DFT results

crystal, case, functional, remark, result
"InGaZnO₄ (amorphous, low density, 5.53 g/cm³)", "O atom (bonded to 1 In, 1 Ga and 2 Zn at 1.88 to 2.37 Å), quenched, defect-free, sample ID 3", LAK on r2SCAN geometries, "such values missed their lab check; a learned potential made the glass; the sign means little, as η is near 1", quadrupole coupling C_Q of ¹⁷O -3.68 MHz
"amorphous mixed oxide of indium, gallium and zinc in the atomic proportions 1:3:2", "O atom (bonded to 2 Ga and 1 Zn; 3.08 Å from the defect) at an O vacancy holding two H (charge +2; as one H on metal and a hydroxyl; the missing O was bonded to 2 In and 1 Ga; nearest metals Ga at 1.9 Å, In at 2.1 Å, In at 2.2 Å, Ga at 3.2 Å and Ga at 3.2 Å)", LAK on r2SCAN geometries, such values missed their lab check; a learned potential made the glass, quadrupole coupling C_Q of ¹⁷O 5.44 MHz
"amorphous mixed oxide of indium, gallium and zinc in the atomic proportions 1:1:2", "O atom (bonded to 2 In, 1 Ga and 1 Zn; 2.99 Å from the defect) at an O vacancy (charge +2; the missing O was bonded to 1 In, 1 Ga and 2 Zn; nearest metals Zn at 2.4 Å, Zn at 2.4 Å, Ga at 2.6 Å, Zn at 3.3 Å and Ga at 3.4 Å)", HSE06 on r2SCAN geometries, such values missed their lab check; a learned potential made the glass; includes a lasting rearrangement of the glass, quadrupole coupling C_Q of ¹⁷O -3.90 MHz
"amorphous mixed oxide of indium, gallium and zinc in the atomic proportions 10:1:1", "O atom (bonded to 4 In; 2.49 Å from the defect) at an O vacancy (charge +2; the missing O was bonded to 3 In; nearest metals In at 2.1 Å, In at 2.3 Å, In at 2.5 Å, In at 2.9 Å and In at 3.4 Å)", r2SCAN, "such values missed their lab check; a learned potential made the glass; the sign means little, as η is near 1", quadrupole coupling C_Q of ¹⁷O -1.33 MHz; field-gradient asymmetry η 0.92
amorphous In-Zn-O with In:Zn = 2:1, "O atom (bonded to 3 In and 1 Zn; to 4 In without the defect; 3.63 Å from the defect) at interstitial H (charge -1; as a hydroxyl; nearest metals Zn at 2.2 Å, In at 2.6 Å, Zn at 2.9 Å, In at 3.1 Å and In at 3.1 Å)", r2SCAN, "such values missed their lab check; a learned potential made the glass; the structure isn't a minimum in HSE06; it may ionize in a larger cell; metals trap two of the electrons, and in HSE06 such forms are almost never as stable as charge +1; includes a lasting rearrangement of the glass", quadrupole coupling C_Q of ¹⁷O 2.34 MHz; field-gradient asymmetry η 0.68
amorphous In-Ga-Zn oxide (In:Ga:Zn = 2:1:1), "O atom (bonded to 2 In and 1 Ga at 1.79 to 2.13 Å), defect-free, quenched sample 5", r2SCAN, such values missed their lab check; a learned potential made the glass, quadrupole coupling C_Q of ¹⁷O 4.76 MHz; field-gradient asymmetry η 0.42
"amorphous mixed oxide of indium, gallium and zinc in the atomic proportions 4:2:3", "O atom (bonded to 3 In and 1 Zn; 3.64 Å from the defect) at an O vacancy holding two H (charge +2; as one H on metal and a hydroxyl; the missing O was bonded to 3 In; nearest metals In at 2.1 Å, In at 2.5 Å, Zn at 2.8 Å, In at 2.9 Å and Zn at 3.4 Å)", LAK on r2SCAN geometries, such values missed their lab check; a learned potential made the glass, quadrupole coupling C_Q of ¹⁷O 1.71 MHz
"amorphous mixed oxide of indium, gallium and zinc in the atomic proportions 2:3:1", "O atom (bonded to 1 In and 2 Ga; 2.84 Å from the defect) at an O vacancy (charge 0; the missing O was bonded to 1 In, 1 Ga and 1 Zn; nearest metals Ga at 1.4 Å, Zn at 2.0 Å, In at 2.0 Å, In at 3.3 Å and Zn at 3.4 Å)", r2SCAN, such values missed their lab check; a learned potential made the glass, quadrupole coupling C_Q of ¹⁷O 6.51 MHz; field-gradient asymmetry η 0.18
"amorphous mixed oxide of indium, gallium and zinc in the atomic proportions 2:1:2", "O atom (bonded to 2 In and 2 Zn; 3.28 Å from the defect) at an O vacancy holding one H (charge -1; as H on metal; the missing O was bonded to 2 In and 2 Zn; nearest metals Zn at 2.0 Å, In at 2.1 Å, In at 2.3 Å, Zn at 2.4 Å and Ga at 2.7 Å)", LAK on r2SCAN geometries, "such values missed their lab check; a learned potential made the glass; it may ionize in a larger cell; metals trap two of the electrons, and in HSE06 such forms are almost never as stable as charge +1; the sign means little, as η is near 1", quadrupole coupling C_Q of ¹⁷O -1.03 MHz
amorphous Ga2O3, "O atom (bonded to 3 Ga; 3.94 Å from the defect) at interstitial H (charge -1; as a hydroxyl; nearest metals Ga at 2.4 Å, Ga at 2.7 Å, Ga at 3.6 Å, Ga at 3.7 Å and Ga at 3.7 Å)", r2SCAN, "such values missed their lab check; a learned potential made the glass; metals trap two of the electrons, and in HSE06 such forms are almost never as stable as charge +1", quadrupole coupling C_Q of ¹⁷O 5.71 MHz; field-gradient asymmetry η 0.44
amorphous Ga-Zn oxide (Ga:Zn = 1:5), "O atom (bonded to 2 Ga and 1 Zn; 3.21 Å from the defect) at an O vacancy holding one H (charge -1; as H on metal; the missing O was bonded to 2 Ga and 1 Zn; nearest metals Ga at 1.7 Å, Zn at 1.8 Å, Ga at 2.5 Å, Zn at 3.1 Å and Zn at 3.3 Å)", r2SCAN, "such values missed their lab check; a learned potential made the glass; metals trap two of the electrons, and in HSE06 such forms are almost never as stable as charge +1", quadrupole coupling C_Q of ¹⁷O 5.44 MHz; field-gradient asymmetry η 0.39
"amorphous mixed oxide of indium, gallium and zinc in the atomic proportions 5:1:3", "O atom (bonded to 4 In; 3.95 Å from the defect) at interstitial H (charge -1; as a hydroxyl; nearest metals Zn at 2.6 Å, In at 2.6 Å, Zn at 3.0 Å, In at 3.0 Å and In at 3.2 Å)", LAK on r2SCAN geometries, "such values missed their lab check; a learned potential made the glass; it may ionize in a larger cell; metals trap two of the electrons, and in HSE06 such forms are almost never as stable as charge +1; includes a lasting rearrangement of the glass", quadrupole coupling C_Q of ¹⁷O 2.98 MHz